Task: estimate the PET-OMAD-S (machine-learned potential) result for RuAl2 [#139] (+0.75% uniaxial strain along [001]).
Answer: ΔE vs. the undeformed cell 0.467 meV atom⁻¹ and applied uniaxial stress (σ > 0 for tension) 1.415 GPa